| formula | system | functional | remark | result |
|---|---|---|---|---|
| O-substituted Ge (Fd-3m, dopant site fraction 3.12%, dopant density 1.4×10²¹ cm⁻³) | periodic array of neutral dopants, at the undoped r2SCAN lattice, lowest competing form, site symmetry 3m | r²SCAN | not checked against measurements | ΔE vs. the preferred mm2-site-symmetry configuration 0.18 eV; mean NN distance d<sub>NN</sub> of O 2.298 Å; shortest O nearest-neighbor distance 2.049 Å; maximum O–ligand bond length 3.047 Å; O offset from the regular lattice position 0.79 Å |
| heavily oxygen-doped BAs (F-43m, 1.1×10²¹ dopant atoms/cm³ on 3.12% of the arsenic sites) | periodic array of neutral dopants, at the undoped r2SCAN lattice, lowest competing form, site symmetry 3m | r²SCAN | not checked against measurements | ΔE vs. the preferred mm2-site-symmetry configuration 0.23 eV; mean NN distance d<sub>NN</sub> of O 1.953 Å; shortest O nearest-neighbor distance 1.654 Å; maximum O–ligand bond length 2.849 Å; O offset from the regular lattice position 0.52 Å; net magnetisation per impurity atom 1 μ_B |